formula	symmetry	case	method	remark	surface formation energy [J/m^2]
TiW	Cmme	(010) surface, 9.1 Å film	PET-OMat-S (machine-learned potential)	-	2.27
potassium hexafluoroiridate(V)	R-3m	(11-20) surface, 15.2 Å thick	HISS	doubtful: it includes the strain energy of another functional's geometry	0.05
Y2SnC	P63/mmc	(11-20) surface, 7.2 Å film	r²SCAN	-	1.15
Rh₂Co₃	R-3m	(10-11) surface, 11.2 Å thick	GGA-PBEsol	-	2.62
MgInAl	P4/nmm	(100) surface, 9.3 Å thick	LDA	doubtful: it includes the strain energy of another functional's geometry	0.70
Ti₃W₃Al₂	R32	(10-10) surface, 6.1 Å thick	r2SCAN+SOC	doubtful: it includes the strain energy of another functional's geometry	2.43
Ti₃AgTe₆	R-3	(10-10) surface, 7.6 Å thick	GGA-PBEsol	-	0.52
Al₂PSb	Pmc2₁	(010) surface, 14.2 Å thick	HSE	-	0.62